Simulation summary

Within DFT (LDA), the (100) surface of AlTaO4 (space group I-4m2) (7.6 Å film) is found to have an E_surf of 1.2 J/m2. a TiVGe2Si2(110) slab (space group F222, orthorhombic) (8.4-Å-thick slab) was studied in DFT-r2SCAN (remark: doubtful: it includes the strain energy of another functional's geometry), where its E_surf equals 2.0 J/m2. Within MEAM (force field), a B2 NiMn(110) slab (12.2-Å-thick slab) is found to have an E_surf of 0.7 J/m2. The (10-10) surface of Sn3SeTe2 (space group P-3m1) (11.3 Å film) was studied in DFT-PBEsol, where its E_surf equals 0.4 J/m2. Within DFT (LDA), an ordered In0.5Ga0.5N(010) slab (space group Pmc21, orthorhombic) (5.9-Å-thick slab) (remark: doubtful: it includes the strain energy of another functional's geometry) is found to have an E_surf of 1.5 J/m2. Within DFT-r2SCAN, a ZrTa2C3(001) slab (space group Immm, orthorhombic) (4.8-Å-thick slab) (remark: doubtful: it includes the strain energy of another functional's geometry) is found to have an E_surf of 4.1 J/m2. Within PET-OMAD-S (machine-learned potential), the (10-11) surface of CaZn2As2 (space group P-3m1) (9.7 Å film) is found to have an E_surf of 0.8 J/m2. Within DFT-PBE, a Pd4S(100) slab (space group P-421c, tetragonal) (7.7-Å-thick slab) (remark: doubtful: it includes the strain energy of another functional's geometry) is found to have an E_surf of 1.2 J/m2. an AlN(10-10) slab (8.1-Å-thick slab) was studied in DFT-PBEsol (remark: doubtful: it includes the strain energy of another functional's geometry), where its E_surf equals 2.3 J/m2. Within PET-OMat-S (machine-learned potential), the (110) surface of FeCoPt2 (space group Pmmm) (4.4 Å film) is found to have an E_surf of 1.6 J/m2. Within PET-OMat-S (machine-learned potential), a rock-salt SnTe(001) slab (space group Fm-3m, cubic) (12.6-Å-thick slab) is found to have an E_surf of 0.1 J/m2. an ordered PbS0.8Se0.2(11-20) slab (space group R-3m, rhombohedral) (8.4-Å-thick slab) was studied in DFT-PBEsol, where its E_surf equals 0.4 J/m2. a TiNbB2(010) slab (space group Amm2, orthorhombic) (6.6-Å-thick slab) was studied in MACE-MPA-0 (machine-learned potential), where its E_surf equals 3.1 J/m2. Within revPBE, a CoNiGeSi(010) slab (space group Pmc21, orthorhombic) (5.8-Å-thick slab) (remark: doubtful: it includes the strain energy of another functional's geometry) is found to have an E_surf of 1.9 J/m2. a ScHfSi(10-10) slab (space group P63/mmc, hexagonal) (16.1-Å-thick slab) was studied in DFT-PBE (remark: doubtful: it includes the strain energy of another functional's geometry), where its E_surf equals 1.6 J/m2. a NiSi2(111) slab (space group Fm-3m, cubic) (15.7-Å-thick slab) was studied in DFT-PBE, where its E_surf equals 1.0 J/m2. The (11-20) surface of VC (space group P-6m2) (7.0 Å film) was studied in DFT-PBEsol, where its E_surf equals 2.8 J/m2. Experimentally, VC (Fm-3m) has a mean surface energy of 1.35 J/m². Within DFT-PBE, a Fe2PtPd(110) slab (space group Pmmm, orthorhombic) (8.7-Å-thick slab) (remark: doubtful: it includes the strain energy of another functional's geometry) is found to have an E_surf of 1.8 J/m2. Within DFT (LDA), a CdSnAs2(11-20) slab (space group R-3m, rhombohedral) (6.0-Å-thick slab) is found to have an E_surf of 0.8 J/m2. a Pd3PtTe4(10-10) slab (space group P-3m1, trigonal) (7.2-Å-thick slab) was studied in SevenNet-0 (machine-learned potential), where its E_surf equals 0.1 J/m2. an InAs(110) slab (17.2-Å-thick slab) was studied in DFT-PBEsol, where its E_surf equals 0.5 J/m2. Measurements on it find a surface energy of 0.43 J/m² (single crystal, (110) face, indentation). a Sn2Sb2Se5(010) slab (space group Cm, monoclinic) (8.9-Å-thick slab) was studied in DFT (LDA) (remark: doubtful: it includes the strain energy of another functional's geometry), where its E_surf equals 0.3 J/m2. Within MEAM (force field), a CoNi2(0001) slab (space group P-3m1, trigonal) (12.0-Å-thick slab) is found to have an E_surf of 1.6 J/m2. Within DFT-PBE, an ordered Nb0.5Ta0.5(100) slab (space group Cmmm, orthorhombic) (6.5-Å-thick slab) (remark: doubtful: it includes the strain energy of another functional's geometry) is found to have an E_surf of 2.6 J/m2.